Computed values

## AgIn3Sb2Te2 (P-4m2), temperature: 300, mass of: Ag, mass: 63.5
Boltzmann equation in r2SCAN+rVV10, with Ag's mass set to 63.5 results
remark: without scattering by electrons
directionally averaged κL at room temperature from the r2SCAN phonon BTE with one element's mass altered: 3.25 W/mK
largest eigenvalue of κ_lat (r2SCAN, phonon BTE, T = 300 K, one element's mass altered): 3.71 W/mK
lattice thermal conductivity along the least conductive direction at room temperature (BTE, r2SCAN, one element's atomic mass modified): 2.34 W/mK
κL,max/κL,min at room temperature (r²SCAN, BTE, mass of one element modified): 1.58
κ_lat (avg., isotopically pure, 300 K, r2SCAN-BTE, mass of one element modified): 3.26 W/mK
a-axis lattice thermal conductivity κ_lat at room temperature with mass substitution on one element (r2SCAN, phonon BTE): 3.71 W/mK

## KLaSe2 (R-3m), temperature: 300, mass of: K, mass: 204.4
Boltzmann equation in r2SCAN, with K's mass set to 204.4 results
directionally averaged κL at room temperature from the r2SCAN phonon BTE with one element's mass altered: 2.00 W/mK
largest eigenvalue of κ_lat (r2SCAN, phonon BTE, T = 300 K, one element's mass altered): 2.33 W/mK
lattice thermal conductivity along the least conductive direction at room temperature (BTE, r2SCAN, one element's atomic mass modified): 1.36 W/mK
κL,max/κL,min at room temperature (r²SCAN, BTE, mass of one element modified): 1.71
κ_lat (avg., isotopically pure, 300 K, r2SCAN-BTE, mass of one element modified): 2.03 W/mK
r²SCAN BTE mode-averaged phonon linewidth normalized by frequency at room temperature with mass substitution on one element: 2.08 %

## Ag2Al2Te3S (C2), temperature: 300, mass of: Al, mass: 107.9
Boltzmann equation in r2SCAN, with Al's mass set to 107.9 results
directionally averaged κL at room temperature from the r2SCAN phonon BTE with one element's mass altered: 1.16 W/mK
largest eigenvalue of κ_lat (r2SCAN, phonon BTE, T = 300 K, one element's mass altered): 1.32 W/mK
lattice thermal conductivity along the least conductive direction at room temperature (BTE, r2SCAN, one element's atomic mass modified): 1.00 W/mK
κL,max/κL,min at room temperature (r²SCAN, BTE, mass of one element modified): 1.32
κ_lat (avg., isotopically pure, 300 K, r2SCAN-BTE, mass of one element modified): 1.17 W/mK
r²SCAN BTE mode-averaged phonon linewidth normalized by frequency at room temperature with mass substitution on one element: 3.57 %

## Ga2SnTe (I-42d), temperature: 300, mass of: Ga, mass: 114.8
Boltzmann equation in r2SCAN+rVV10, with Ga's mass set to 114.8 results
directionally averaged κL at room temperature from the r2SCAN phonon BTE with one element's mass altered: 6.87 W/mK
largest eigenvalue of κ_lat (r2SCAN, phonon BTE, T = 300 K, one element's mass altered): 7.22 W/mK
lattice thermal conductivity along the least conductive direction at room temperature (BTE, r2SCAN, one element's atomic mass modified): 6.16 W/mK
κL,max/κL,min at room temperature (r²SCAN, BTE, mass of one element modified): 1.17
κ_lat (avg., isotopically pure, 300 K, r2SCAN-BTE, mass of one element modified): 6.98 W/mK
r²SCAN BTE mode-averaged phonon linewidth normalized by frequency at room temperature with mass substitution on one element: 1.31 %

## AgCuGa2Te2S2 (C2), temperature: 300, mass of: S, mass: 79.0
Boltzmann equation in r2SCAN+rVV10, with S's mass set to 79 results
directionally averaged κL at room temperature from the r2SCAN phonon BTE with one element's mass altered: 1.25 W/mK
largest eigenvalue of κ_lat (r2SCAN, phonon BTE, T = 300 K, one element's mass altered): 1.53 W/mK
lattice thermal conductivity along the least conductive direction at room temperature (BTE, r2SCAN, one element's atomic mass modified): 1.01 W/mK
κL,max/κL,min at room temperature (r²SCAN, BTE, mass of one element modified): 1.51
κ_lat (avg., isotopically pure, 300 K, r2SCAN-BTE, mass of one element modified): 1.25 W/mK
r²SCAN BTE mode-averaged phonon linewidth normalized by frequency at room temperature with mass substitution on one element: 3.61 %

## ordered MgTe0.75S0.25 (Pmm2), temperature: 300, mass of: S, mass: 127.6
Boltzmann equation in r2SCAN, with S's mass set to 127.6 results
directionally averaged κL at room temperature from the r2SCAN phonon BTE with one element's mass altered: 11.91 W/mK
largest eigenvalue of κ_lat (r2SCAN, phonon BTE, T = 300 K, one element's mass altered): 12.96 W/mK
lattice thermal conductivity along the least conductive direction at room temperature (BTE, r2SCAN, one element's atomic mass modified): 11.10 W/mK
κL,max/κL,min at room temperature (r²SCAN, BTE, mass of one element modified): 1.17
κ_lat (avg., isotopically pure, 300 K, r2SCAN-BTE, mass of one element modified): 12.51 W/mK
r²SCAN BTE mode-averaged phonon linewidth normalized by frequency at room temperature with mass substitution on one element: 0.86 %

## Cd3SeS2 (Fdd2), temperature: 300, mass of: Se, mass: 127.6
Boltzmann equation in r2SCAN+rVV10, with Se's mass set to 127.6 results
directionally averaged κL at room temperature from the r2SCAN phonon BTE with one element's mass altered: 3.15 W/mK
largest eigenvalue of κ_lat (r2SCAN, phonon BTE, T = 300 K, one element's mass altered): 3.31 W/mK
lattice thermal conductivity along the least conductive direction at room temperature (BTE, r2SCAN, one element's atomic mass modified): 3.02 W/mK
κL,max/κL,min at room temperature (r²SCAN, BTE, mass of one element modified): 1.10
κ_lat (avg., isotopically pure, 300 K, r2SCAN-BTE, mass of one element modified): 3.18 W/mK
r²SCAN BTE mode-averaged phonon linewidth normalized by frequency at room temperature with mass substitution on one element: 1.68 %

## Cd3BeTe4 (P-43m), temperature: 300, mass of: Cd, mass: 200.6
Boltzmann equation in r2SCAN, with Cd's mass set to 200.6 results
directionally averaged κL at room temperature from the r2SCAN phonon BTE with one element's mass altered: 3.61 W/mK
largest eigenvalue of κ_lat (r2SCAN, phonon BTE, T = 300 K, one element's mass altered): 3.61 W/mK
lattice thermal conductivity along the least conductive direction at room temperature (BTE, r2SCAN, one element's atomic mass modified): 3.61 W/mK
κL,max/κL,min at room temperature (r²SCAN, BTE, mass of one element modified): 1.00
κ_lat (avg., isotopically pure, 300 K, r2SCAN-BTE, mass of one element modified): 3.69 W/mK
r²SCAN BTE mode-averaged phonon linewidth normalized by frequency at room temperature with mass substitution on one element: 1.41 %

## ordered Sn0.75Si0.25O2 (Immm), temperature: 300, mass of: Si, mass: 72.6
Boltzmann equation in r2SCAN, with Si's mass set to 72.6 results
directionally averaged κL at room temperature from the r2SCAN phonon BTE with one element's mass altered: 19.61 W/mK
largest eigenvalue of κ_lat (r2SCAN, phonon BTE, T = 300 K, one element's mass altered): 25.52 W/mK
lattice thermal conductivity along the least conductive direction at room temperature (BTE, r2SCAN, one element's atomic mass modified): 14.84 W/mK
κL,max/κL,min at room temperature (r²SCAN, BTE, mass of one element modified): 1.72
κ_lat (avg., isotopically pure, 300 K, r2SCAN-BTE, mass of one element modified): 20.13 W/mK
r²SCAN BTE mode-averaged phonon linewidth normalized by frequency at room temperature with mass substitution on one element: 1.50 %

## ilmenite CdSnO3, temperature: 300, mass of: Cd, mass: 65.4
Boltzmann equation in r2SCAN, with Cd's mass set to 65.4 results
directionally averaged κL at room temperature from the r2SCAN phonon BTE with one element's mass altered: 9.08 W/mK
largest eigenvalue of κ_lat (r2SCAN, phonon BTE, T = 300 K, one element's mass altered): 10.29 W/mK
lattice thermal conductivity along the least conductive direction at room temperature (BTE, r2SCAN, one element's atomic mass modified): 6.66 W/mK
κL,max/κL,min at room temperature (r²SCAN, BTE, mass of one element modified): 1.54
κ_lat (avg., isotopically pure, 300 K, r2SCAN-BTE, mass of one element modified): 9.19 W/mK
r²SCAN BTE mode-averaged phonon linewidth normalized by frequency at room temperature with mass substitution on one element: 1.82 %

## BeCdSn2As4 (I-42m), temperature: 300, mass of: Cd, mass: 200.6
Boltzmann equation in r2SCAN+rVV10, with Cd's mass set to 200.6 results
directionally averaged κL at room temperature from the r2SCAN phonon BTE with one element's mass altered: 10.58 W/mK
largest eigenvalue of κ_lat (r2SCAN, phonon BTE, T = 300 K, one element's mass altered): 11.53 W/mK
lattice thermal conductivity along the least conductive direction at room temperature (BTE, r2SCAN, one element's atomic mass modified): 8.66 W/mK
κL,max/κL,min at room temperature (r²SCAN, BTE, mass of one element modified): 1.33
κ_lat (avg., isotopically pure, 300 K, r2SCAN-BTE, mass of one element modified): 11.02 W/mK
r²SCAN BTE mode-averaged phonon linewidth normalized by frequency at room temperature with mass substitution on one element: 0.66 %

## Zn3TeS2 (Cc), temperature: 300, mass of: Te, mass: 32.1
Boltzmann equation in r2SCAN, with Te's mass set to 32.1 results
directionally averaged κL at room temperature from the r2SCAN phonon BTE with one element's mass altered: 18.63 W/mK
largest eigenvalue of κ_lat (r2SCAN, phonon BTE, T = 300 K, one element's mass altered): 20.02 W/mK
lattice thermal conductivity along the least conductive direction at room temperature (BTE, r2SCAN, one element's atomic mass modified): 17.71 W/mK
κL,max/κL,min at room temperature (r²SCAN, BTE, mass of one element modified): 1.13
κ_lat (avg., isotopically pure, 300 K, r2SCAN-BTE, mass of one element modified): 19.65 W/mK
r²SCAN BTE mode-averaged phonon linewidth normalized by frequency at room temperature with mass substitution on one element: 1.97 %

## ordered Mg0.8Zn0.2Se (I-4), temperature: 300, mass of: Zn, mass: 112.4
Boltzmann equation in r2SCAN+rVV10, with Zn's mass set to 112.4 results
directionally averaged κL at room temperature from the r2SCAN phonon BTE with one element's mass altered: 9.45 W/mK
largest eigenvalue of κ_lat (r2SCAN, phonon BTE, T = 300 K, one element's mass altered): 9.68 W/mK
lattice thermal conductivity along the least conductive direction at room temperature (BTE, r2SCAN, one element's atomic mass modified): 8.99 W/mK
κL,max/κL,min at room temperature (r²SCAN, BTE, mass of one element modified): 1.08
κ_lat (avg., isotopically pure, 300 K, r2SCAN-BTE, mass of one element modified): 9.95 W/mK
r²SCAN BTE mode-averaged phonon linewidth normalized by frequency at room temperature with mass substitution on one element: 0.75 %

## ordered Mg0.125Cd0.875O (P3m1), temperature: 300, mass of: Mg, mass: 112.4
Boltzmann equation in r2SCAN, with Mg's mass set to 112.4 results
directionally averaged κL at room temperature from the r2SCAN phonon BTE with one element's mass altered: 7.95 W/mK
largest eigenvalue of κ_lat (r2SCAN, phonon BTE, T = 300 K, one element's mass altered): 9.68 W/mK
lattice thermal conductivity along the least conductive direction at room temperature (BTE, r2SCAN, one element's atomic mass modified): 7.08 W/mK
κL,max/κL,min at room temperature (r²SCAN, BTE, mass of one element modified): 1.37
κ_lat (avg., isotopically pure, 300 K, r2SCAN-BTE, mass of one element modified): 8.24 W/mK
r²SCAN BTE mode-averaged phonon linewidth normalized by frequency at room temperature with mass substitution on one element: 1.36 %

## MgZn2Te3 (Cc), temperature: 300, mass of: Zn, mass: 200.6
Boltzmann equation in r2SCAN, with Zn's mass set to 200.6 results
directionally averaged κL at room temperature from the r2SCAN phonon BTE with one element's mass altered: 4.11 W/mK
largest eigenvalue of κ_lat (r2SCAN, phonon BTE, T = 300 K, one element's mass altered): 4.43 W/mK
lattice thermal conductivity along the least conductive direction at room temperature (BTE, r2SCAN, one element's atomic mass modified): 3.79 W/mK
κL,max/κL,min at room temperature (r²SCAN, BTE, mass of one element modified): 1.17
κ_lat (avg., isotopically pure, 300 K, r2SCAN-BTE, mass of one element modified): 4.20 W/mK
r²SCAN BTE mode-averaged phonon linewidth normalized by frequency at room temperature with mass substitution on one element: 1.43 %

## GaSiO3 (P-31m), temperature: 300, mass of: Ga, mass: 27.0
Boltzmann equation in r2SCAN, with Ga's mass set to 27 results
directionally averaged κL at room temperature from the r2SCAN phonon BTE with one element's mass altered: 64.60 W/mK
largest eigenvalue of κ_lat (r2SCAN, phonon BTE, T = 300 K, one element's mass altered): 79.64 W/mK
lattice thermal conductivity along the least conductive direction at room temperature (BTE, r2SCAN, one element's atomic mass modified): 34.52 W/mK
κL,max/κL,min at room temperature (r²SCAN, BTE, mass of one element modified): 2.31
κ_lat (avg., isotopically pure, 300 K, r2SCAN-BTE, mass of one element modified): 65.17 W/mK
r²SCAN BTE mode-averaged phonon linewidth normalized by frequency at room temperature with mass substitution on one element: 0.60 %

## InAlO3 (P63/mmc), temperature: 300, mass of: Al, mass: 114.8
Boltzmann equation in r2SCAN, with Al's mass set to 114.8 results
directionally averaged κL at room temperature from the r2SCAN phonon BTE with one element's mass altered: 31.52 W/mK
largest eigenvalue of κ_lat (r2SCAN, phonon BTE, T = 300 K, one element's mass altered): 32.16 W/mK
lattice thermal conductivity along the least conductive direction at room temperature (BTE, r2SCAN, one element's atomic mass modified): 30.25 W/mK
κL,max/κL,min at room temperature (r²SCAN, BTE, mass of one element modified): 1.06
κ_lat (avg., isotopically pure, 300 K, r2SCAN-BTE, mass of one element modified): 31.55 W/mK
r²SCAN BTE mode-averaged phonon linewidth normalized by frequency at room temperature with mass substitution on one element: 1.30 %

## sphalerite (ZnS), temperature: 300, grain: 20, mass of: S, mass: 79.0
Boltzmann equation in r2SCAN, with S's mass set to 79 results
directionally averaged κL at room temperature from the r2SCAN phonon BTE with one element's mass altered: 25.61 W/mK
largest eigenvalue of κ_lat (r2SCAN, phonon BTE, T = 300 K, one element's mass altered): 25.61 W/mK
lattice thermal conductivity along the least conductive direction at room temperature (BTE, r2SCAN, one element's atomic mass modified): 25.61 W/mK
κL,max/κL,min at room temperature (r²SCAN, BTE, mass of one element modified): 1.00
κ_lat (avg., isotopically pure, 300 K, r2SCAN-BTE, mass of one element modified): 27.32 W/mK
r²SCAN BTE mode-averaged phonon linewidth normalized by frequency at room temperature with mass substitution on one element: 0.70 %

## Hg2BeTe3 (Cmc21), temperature: 300, mass of: Hg, mass: 112.4
Boltzmann equation in r2SCAN, with Hg's mass set to 112.4 results
directionally averaged κL at room temperature from the r2SCAN phonon BTE with one element's mass altered: 1.05 W/mK
largest eigenvalue of κ_lat (r2SCAN, phonon BTE, T = 300 K, one element's mass altered): 1.17 W/mK
lattice thermal conductivity along the least conductive direction at room temperature (BTE, r2SCAN, one element's atomic mass modified): 0.93 W/mK
κL,max/κL,min at room temperature (r²SCAN, BTE, mass of one element modified): 1.26
κ_lat (avg., isotopically pure, 300 K, r2SCAN-BTE, mass of one element modified): 1.06 W/mK
r²SCAN BTE mode-averaged phonon linewidth normalized by frequency at room temperature with mass substitution on one element: 4.35 %

## BeAu2SiTe4 (I-4), temperature: 300, mass of: Au, mass: 107.9
Boltzmann equation in r2SCAN+rVV10, with Au's mass set to 107.9 results
directionally averaged κL at room temperature from the r2SCAN phonon BTE with one element's mass altered: 0.56 W/mK
largest eigenvalue of κ_lat (r2SCAN, phonon BTE, T = 300 K, one element's mass altered): 0.62 W/mK
lattice thermal conductivity along the least conductive direction at room temperature (BTE, r2SCAN, one element's atomic mass modified): 0.45 W/mK
κL,max/κL,min at room temperature (r²SCAN, BTE, mass of one element modified): 1.37
κ_lat (avg., isotopically pure, 300 K, r2SCAN-BTE, mass of one element modified): 0.57 W/mK
r²SCAN BTE mode-averaged phonon linewidth normalized by frequency at room temperature with mass substitution on one element: 7.84 %

## wolframite InTaO4 (P2/c), temperature: 300, grain: 20, mass of: Ta, mass: 114.8
Boltzmann equation in r2SCAN, with Ta's mass set to 114.8 results
directionally averaged κL at room temperature from the r2SCAN phonon BTE with one element's mass altered: 12.57 W/mK
largest eigenvalue of κ_lat (r2SCAN, phonon BTE, T = 300 K, one element's mass altered): 15.70 W/mK
lattice thermal conductivity along the least conductive direction at room temperature (BTE, r2SCAN, one element's atomic mass modified): 9.29 W/mK
κL,max/κL,min at room temperature (r²SCAN, BTE, mass of one element modified): 1.69
κ_lat (avg., isotopically pure, 300 K, r2SCAN-BTE, mass of one element modified): 12.58 W/mK
r²SCAN BTE mode-averaged phonon linewidth normalized by frequency at room temperature with mass substitution on one element: 1.43 %

## Ca2TiSnSi2O10 (P-1), temperature: 300, mass of: Sn, mass: 300.0
Boltzmann equation in r2SCAN, with Sn's mass set to 300 results
directionally averaged κL at room temperature from the r2SCAN phonon BTE with one element's mass altered: 2.62 W/mK
largest eigenvalue of κ_lat (r2SCAN, phonon BTE, T = 300 K, one element's mass altered): 2.87 W/mK
lattice thermal conductivity along the least conductive direction at room temperature (BTE, r2SCAN, one element's atomic mass modified): 2.22 W/mK
κL,max/κL,min at room temperature (r²SCAN, BTE, mass of one element modified): 1.29
κ_lat (avg., isotopically pure, 300 K, r2SCAN-BTE, mass of one element modified): 2.64 W/mK
r²SCAN BTE mode-averaged phonon linewidth normalized by frequency at room temperature with mass substitution on one element: 4.20 %

## chalcopyrite BeSnAs2 (I-42d), temperature: 300, mass of: Sn, mass: 72.6
Boltzmann equation in r2SCAN+rVV10, with Sn's mass set to 72.6 results
directionally averaged κL at room temperature from the r2SCAN phonon BTE with one element's mass altered: 31.05 W/mK
largest eigenvalue of κ_lat (r2SCAN, phonon BTE, T = 300 K, one element's mass altered): 32.73 W/mK
lattice thermal conductivity along the least conductive direction at room temperature (BTE, r2SCAN, one element's atomic mass modified): 27.70 W/mK
κL,max/κL,min at room temperature (r²SCAN, BTE, mass of one element modified): 1.18
κ_lat (avg., isotopically pure, 300 K, r2SCAN-BTE, mass of one element modified): 31.93 W/mK
r²SCAN BTE mode-averaged phonon linewidth normalized by frequency at room temperature with mass substitution on one element: 0.33 %

## AgHg2GaTe4 (I-42m), temperature: 300, mass of: Hg, mass: 107.9
Boltzmann equation in r2SCAN+rVV10, with Hg's mass set to 107.9 results
directionally averaged κL at room temperature from the r2SCAN phonon BTE with one element's mass altered: 0.71 W/mK
largest eigenvalue of κ_lat (r2SCAN, phonon BTE, T = 300 K, one element's mass altered): 0.74 W/mK
lattice thermal conductivity along the least conductive direction at room temperature (BTE, r2SCAN, one element's atomic mass modified): 0.64 W/mK
κL,max/κL,min at room temperature (r²SCAN, BTE, mass of one element modified): 1.16
κ_lat (avg., isotopically pure, 300 K, r2SCAN-BTE, mass of one element modified): 0.71 W/mK
r²SCAN BTE mode-averaged phonon linewidth normalized by frequency at room temperature with mass substitution on one element: 7.02 %

## CaPtTeO6 (P312), temperature: 300, mass of: Pt, mass: 73.0
Boltzmann equation in r2SCAN, with Pt's mass set to 73 results
directionally averaged κL at room temperature from the r2SCAN phonon BTE with one element's mass altered: 13.98 W/mK
largest eigenvalue of κ_lat (r2SCAN, phonon BTE, T = 300 K, one element's mass altered): 18.06 W/mK
lattice thermal conductivity along the least conductive direction at room temperature (BTE, r2SCAN, one element's atomic mass modified): 5.82 W/mK
κL,max/κL,min at room temperature (r²SCAN, BTE, mass of one element modified): 3.11
κ_lat (avg., isotopically pure, 300 K, r2SCAN-BTE, mass of one element modified): 14.30 W/mK
r²SCAN BTE mode-averaged phonon linewidth normalized by frequency at room temperature with mass substitution on one element: 0.63 %

## RaMn2P2 (I4/mmm), temperature: 300, mass of: P, mass: 74.9
Boltzmann equation in r2SCAN, with P's mass set to 74.9 results
remark: without scattering by spins
directionally averaged κL at room temperature from the r2SCAN phonon BTE with one element's mass altered: 4.74 W/mK
largest eigenvalue of κ_lat (r2SCAN, phonon BTE, T = 300 K, one element's mass altered): 5.67 W/mK
lattice thermal conductivity along the least conductive direction at room temperature (BTE, r2SCAN, one element's atomic mass modified): 2.89 W/mK
κL,max/κL,min at room temperature (r²SCAN, BTE, mass of one element modified): 1.96
κ_lat (avg., isotopically pure, 300 K, r2SCAN-BTE, mass of one element modified): 4.74 W/mK
a-axis lattice thermal conductivity κ_lat at room temperature with mass substitution on one element (r2SCAN, phonon BTE): 5.67 W/mK

## Li2PtO2 (Immm), temperature: 300, mass of: Li, mass: 39.1
Boltzmann equation in r2SCAN, with Li's mass set to 39.1 results
directionally averaged κL at room temperature from the r2SCAN phonon BTE with one element's mass altered: 8.56 W/mK
largest eigenvalue of κ_lat (r2SCAN, phonon BTE, T = 300 K, one element's mass altered): 13.53 W/mK
lattice thermal conductivity along the least conductive direction at room temperature (BTE, r2SCAN, one element's atomic mass modified): 5.55 W/mK
κL,max/κL,min at room temperature (r²SCAN, BTE, mass of one element modified): 2.44
κ_lat (avg., isotopically pure, 300 K, r2SCAN-BTE, mass of one element modified): 8.80 W/mK
r²SCAN BTE mode-averaged phonon linewidth normalized by frequency at room temperature with mass substitution on one element: 2.37 %

## MgCd2Te3 (Cc), temperature: 300, mass of: Cd, mass: 200.6
Boltzmann equation in r2SCAN+rVV10, with Cd's mass set to 200.6 results
directionally averaged κL at room temperature from the r2SCAN phonon BTE with one element's mass altered: 2.39 W/mK
largest eigenvalue of κ_lat (r2SCAN, phonon BTE, T = 300 K, one element's mass altered): 2.66 W/mK
lattice thermal conductivity along the least conductive direction at room temperature (BTE, r2SCAN, one element's atomic mass modified): 2.22 W/mK
κL,max/κL,min at room temperature (r²SCAN, BTE, mass of one element modified): 1.20
κ_lat (avg., isotopically pure, 300 K, r2SCAN-BTE, mass of one element modified): 2.41 W/mK
r²SCAN BTE mode-averaged phonon linewidth normalized by frequency at room temperature with mass substitution on one element: 2.12 %

## HgIn2O4 (Fd-3m), temperature: 300, grain: 20, mass of: Hg, mass: 65.0
Boltzmann equation in r2SCAN, with Hg's mass set to 65 results
directionally averaged κL at room temperature from the r2SCAN phonon BTE with one element's mass altered: 6.91 W/mK
largest eigenvalue of κ_lat (r2SCAN, phonon BTE, T = 300 K, one element's mass altered): 6.91 W/mK
lattice thermal conductivity along the least conductive direction at room temperature (BTE, r2SCAN, one element's atomic mass modified): 6.91 W/mK
κL,max/κL,min at room temperature (r²SCAN, BTE, mass of one element modified): 1.00
κ_lat (avg., isotopically pure, 300 K, r2SCAN-BTE, mass of one element modified): 6.92 W/mK
r²SCAN BTE mode-averaged phonon linewidth normalized by frequency at room temperature with mass substitution on one element: 2.25 %

## ZnGa2GeN4 (Pmn21), temperature: 300, grain: 20, mass of: Ga, mass: 28.1
Boltzmann equation in r2SCAN, with Ga's mass set to 28.1 results
directionally averaged κL at room temperature from the r2SCAN phonon BTE with one element's mass altered: 72.58 W/mK
largest eigenvalue of κ_lat (r2SCAN, phonon BTE, T = 300 K, one element's mass altered): 77.97 W/mK
lattice thermal conductivity along the least conductive direction at room temperature (BTE, r2SCAN, one element's atomic mass modified): 67.06 W/mK
κL,max/κL,min at room temperature (r²SCAN, BTE, mass of one element modified): 1.16
κ_lat (avg., isotopically pure, 300 K, r2SCAN-BTE, mass of one element modified): 77.79 W/mK
r²SCAN BTE mode-averaged phonon linewidth normalized by frequency at room temperature with mass substitution on one element: 0.50 %

## LiBa2AlGe2 (Ibam), temperature: 300, mass of: Ge, mass: 28.1
Boltzmann equation in r2SCAN+rVV10, with Ge's mass set to 28.1 results
remark: without scattering by electrons; metallic, and in good metals electrons carry most of the heat; the lattice part leaves out scattering by electrons, so may be too high
directionally averaged κL at room temperature from the r2SCAN phonon BTE with one element's mass altered: 3.61 W/mK
largest eigenvalue of κ_lat (r2SCAN, phonon BTE, T = 300 K, one element's mass altered): 4.39 W/mK
lattice thermal conductivity along the least conductive direction at room temperature (BTE, r2SCAN, one element's atomic mass modified): 2.36 W/mK
κL,max/κL,min at room temperature (r²SCAN, BTE, mass of one element modified): 1.86
κ_lat (avg., isotopically pure, 300 K, r2SCAN-BTE, mass of one element modified): 3.66 W/mK
a-axis lattice thermal conductivity κ_lat at room temperature with mass substitution on one element (r2SCAN, phonon BTE): 4.09 W/mK

## chalcopyrite BeSiAs2, temperature: 300, mass of: Si, mass: 72.6
Boltzmann equation in r2SCAN, with Si's mass set to 72.6 results
directionally averaged κL at room temperature from the r2SCAN phonon BTE with one element's mass altered: 58.54 W/mK
largest eigenvalue of κ_lat (r2SCAN, phonon BTE, T = 300 K, one element's mass altered): 59.03 W/mK
lattice thermal conductivity along the least conductive direction at room temperature (BTE, r2SCAN, one element's atomic mass modified): 57.56 W/mK
κL,max/κL,min at room temperature (r²SCAN, BTE, mass of one element modified): 1.03
κ_lat (avg., isotopically pure, 300 K, r2SCAN-BTE, mass of one element modified): 59.77 W/mK
r²SCAN BTE mode-averaged phonon linewidth normalized by frequency at room temperature with mass substitution on one element: 0.25 %